DFT results

RPBE+D3 gives Na2BiSbO4 (P1) (remark: doubtful: it includes the strain energy of another functional's geometry) an energy relative to the C2 order with 100% unlike pairs of 6.291 meV/atom. PBE+D3(BJ) gives triclinic SeS (No. 1) (P1 ordered phase, 67% dissimilar pairs) an energy relative to the C2 order with 100% unlike pairs of -9.584 meV/atom.